Simulation summary

According to r²SCAN and r²SCAN+rVV10, orthorhombic SrLaAuTeSe₂ (No. 63) has a low-frequency dielectric constant of 16.
At the r²SCAN and HSE06 level, LaCu2O4 (I41/a) shows a low-frequency dielectric constant of 13.
According to r²SCAN and r²SCAN+rVV10, triclinic GaSe₂ (No. 2) has a low-frequency dielectric constant of 9.
At the r2SCAN level, tetragonal ordered Na₀.₂₅Li₀.₇₅NH₂ (No. 82) shows a low-frequency dielectric constant of 5.
At the r²SCAN+U and HSE06 level, triclinic Mg₂MnSbO₆ (No. 1) shows a low-frequency dielectric constant of 12.
According to r2SCAN, rhombohedral La₃ScO₆ (No. 148) has a low-frequency dielectric constant of 18.
At the r²SCAN and r²SCAN+rVV10 level, Ba2MgBiSb (Cmc21) shows a low-frequency dielectric constant of 16.
According to r²SCAN+U and HSE06, tetragonal Ca₂VO₄ (No. 122) has a low-frequency dielectric constant of 9.
At the r2SCAN level, monoclinic Lu₁₅YO₂₄ (No. 5) shows a low-frequency dielectric constant of 13.
At the r2SCAN level, tetragonal DyCuOSe (No. 129) shows a low-frequency dielectric constant of 18.
According to r2SCAN, trigonal SrBi₂O₆ (No. 162) has a low-frequency dielectric constant of 11.
At the r2SCAN level, A-type Pr₂O₃ (No. 164) shows a low-frequency dielectric constant of 21. As measured, it has a static permittivity of 14.9 (hexagonal, bulk value).
According to r²SCAN+U and HSE06, monoclinic Ca₂YMoO₆ (No. 14) has a low-frequency dielectric constant of 31.
At the r2SCAN level, BaZn(CN2)2 (Pbca) shows a low-frequency dielectric constant of 8.
According to r²SCAN and r²SCAN+rVV10, pyrite-type CdSe2 (Pa-3) has a low-frequency dielectric constant of 16.
At the r2SCAN level, monoclinic Zn₂P₂S₇ (No. 5) shows a low-frequency dielectric constant of 8.
At the r2SCAN level, Sr6GaN5 (P63/mcm) shows a low-frequency dielectric constant of 14.
At the r²SCAN and r²SCAN+rVV10 level, monoclinic CsAuCl₄ (No. 15) shows a low-frequency dielectric constant of 5.
At the r2SCAN level, PrZr2F11 (Ibam) shows a low-frequency dielectric constant of 8.
According to r²SCAN+rVV10 and HSE06, TcH3C2O2Cl2 (P-1) has a low-frequency dielectric constant of 5.
At the r²SCAN and r²SCAN+rVV10 level, antiperovskite K₃AuO shows a low-frequency dielectric constant of 12.
At the r2SCAN level, HfGeO4 (I41/amd) shows a low-frequency dielectric constant of 14.
According to r²SCAN+U, rhombohedral CoAl₃O₆ (No. 146) has a low-frequency dielectric constant of 10.
At the r²SCAN+U and HSE06 level, perovskite InCrO₃ shows a low-frequency dielectric constant of 27.
At the r2SCAN level, monoclinic CsUO₃Cl (No. 11) shows a low-frequency dielectric constant of 10.
According to r²SCAN and HSE06, tetragonal EuBi₂O₄Cl (No. 123) has a low-frequency dielectric constant of 24.
According to r²SCAN+U and HSE06, trigonal CsV(SO₄)₂ (No. 147) has a low-frequency dielectric constant of 6.
At the r²SCAN+U and HSE06 level, trigonal AgNiCrF₆ (No. 163) shows a low-frequency dielectric constant of 5.
At the r2SCAN level, monoclinic La(CN₂)Cl (No. 11) shows a low-frequency dielectric constant of 14.
According to r2SCAN, rutile ZnF₂ has a low-frequency dielectric constant of 8.
At the r2SCAN level, rhombohedral AgInS₂ (No. 166) shows a low-frequency dielectric constant of 25.
According to r²SCAN+rVV10 and HSE06, orthorhombic SrCaMnSe₃ (No. 63) has a low-frequency dielectric constant of 11.